| crystal | symmetry | functional | result |
|---|---|---|---|
| intermetallic ZrRhIn | Pnma, orthorhombic | r²SCAN | interband ε2 at 3 eV 16; interband ε2 at 5 eV 10 |
| intermetallic Rh5Ga4Al | P4/mmm, tetragonal | r²SCAN | interband ε2 at 0.5 eV 15; interband ε2 at 0.75 eV 22; interband ε2 at 1 eV 22; interband ε2 at 1.25 eV 19; interband ε2 at 1.5 eV 17; interband ε2 at 2 eV 13 |
| lanthanum iridium germanide (La3Ir2Ge7) | Cmmm, orthorhombic | r²SCAN | interband ε2 at 0.5 eV 52; interband ε2 at 0.75 eV 34; interband ε2 at 1 eV 31; interband ε2 at 1.25 eV 24; interband ε2 at 1.5 eV 21; interband ε2 at 2 eV 22 |
| Ag5Zn6Al | C2/m | r²SCAN | interband ε2 at 0.5 eV 91; interband ε2 at 0.75 eV 43; interband ε2 at 1 eV 31; interband ε2 at 1.25 eV 30; interband ε2 at 1.5 eV 25; interband ε2 at 2 eV 19 |
| intermetallic Pd5Cu7 | C2/m, monoclinic | r²SCAN | interband ε2 at 3 eV 10; interband ε2 at 5 eV 6.0 |
| intermetallic LaGaAl | Pnma, orthorhombic | r²SCAN | interband ε2 at 3 eV 17; interband ε2 at 5 eV 8.5 |
| intermetallic TiFe3 | Fm-3m, cubic | r²SCAN | interband ε2 at 3 eV 16; interband ε2 at 5 eV 6.8 |
| intermetallic Ca2Rh3Ga | R-3m, rhombohedral | r²SCAN | interband ε2 at 3 eV 8.5; interband ε2 at 5 eV 7.2 |
| yttrium aluminum telluride (Y5AlTe4) | I4/m, tetragonal | r2SCAN+rVV10 | interband ε2 at 3 eV 5.5; interband ε2 at 5 eV 7.4 |
| holmium osmium germanide (Ho2OsGe2) | C2/m, monoclinic | r²SCAN | interband ε2 at 3 eV 16; interband ε2 at 5 eV 9.7 |
| strontium ytterbium rhenium oxide (Sr2YbReO6) | Fm-3m, cubic | r²SCAN | interband ε2 at 3 eV 0.56; interband ε2 at 5 eV 4.2 |
| intermetallic Ba2SrAg3Bi4 | P-4m2, tetragonal | r2SCAN+rVV10 | interband ε2 at 3 eV 12; interband ε2 at 5 eV 5.6 |
| Mn2CoRu | P4/mmm | r²SCAN | interband ε2 at 0.5 eV 74; interband ε2 at 0.75 eV 50; interband ε2 at 1 eV 51; interband ε2 at 1.25 eV 45; interband ε2 at 1.5 eV 29; interband ε2 at 2 eV 24 |
| intermetallic MnPt2Au | P4/mmm, tetragonal | r²SCAN | interband ε2 at 0.5 eV 33; interband ε2 at 0.75 eV 28; interband ε2 at 1 eV 23; interband ε2 at 1.25 eV 20; interband ε2 at 1.5 eV 21; interband ε2 at 2 eV 33 |
| Sn3SbTe2 | I4mm, tetragonal | r2SCAN+rVV10 | interband ε2 at 0.5 eV 61; interband ε2 at 0.75 eV 46; interband ε2 at 1 eV 48; interband ε2 at 1.25 eV 60; interband ε2 at 1.5 eV 67; interband ε2 at 2 eV 30 |
| Y5Sb4As | I4/mmm, tetragonal | r2SCAN+rVV10 | interband ε2 at 3 eV 11; interband ε2 at 5 eV 11 |